Simulation summary

DFT-HSE06 predicts that an Al-on-Zr substitution next to a C-on-O substitution (Al_Zr–C_O) in monoclinic HZO (Pc) (an ordered alloy, in its lowest form at each charge) (remark: the supercell may bias an open shell's anisotropy; not checked against measurements) has a rate of change of formation energy with (001) in-plane biaxial tensile strain at charge 0 of 5 meV/% and a slope of defect formation energy vs. axial tensile strain, uniaxial stress in the [100] direction, q = 0 of 30 meV/%.